{"formula": "CsRb3Te2", "sg": "P-4m2", "xc": "DFT (LDA)", "theoretical band gap [eV]": 1.7}
{"formula": "Lu2S2BrI", "sg": "Pmm2", "xc": "HSE06+D3(BJ)", "theoretical band gap [eV]": 3.4}
{"formula": "Sb4Se4BrCl3", "sg": "P3m1", "case": "-1.2% [1-100] uniaxial strain", "xc": "r2SCAN0", "theoretical band gap [eV]": 2.2}
{"formula": "Mo4N3", "sg": "I4/mmm", "case": "on the lattice of Nb4N3", "xc": "r2SCAN+SOC", "theoretical band gap [eV]": 0.0}
{"formula": "TiIrCu4", "sg": "F-43m", "xc": "HSE12", "theoretical band gap [eV]": 0.0}
{"formula": "Sc2GaN3", "sg": "P3m1", "xc": "r2SCAN-L", "theoretical band gap [eV]": 2.5}
{"formula": "Al3B2NAs4", "sg": "R3m", "xc": "HISS", "remark": "doubtful", "theoretical band gap [eV]": 0.4}
{"formula": "W3SnS7Se", "sg": "P3m1", "xc": "DFT (LDA)", "theoretical band gap [eV]": 0.0}
{"formula": "Ga2STe2", "sg": "Imm2", "xc": "DD-r2SCANH", "theoretical band gap [eV]": 2.5}
{"formula": "RhCdIn", "sg": "Imma", "xc": "WC", "theoretical band gap [eV]": 0.0}
{"formula": "Nb2W3Mo4", "sg": "P-3m1", "case": "under biaxial strain of -1% in the (0001) plane", "xc": "r2SCAN+SOC", "theoretical band gap [eV]": 0.0}
{"formula": "Ba4SiGe", "sg": "R-3m", "xc": "r2SCAN0", "remark": "doubtful", "theoretical band gap [eV]": 1.1}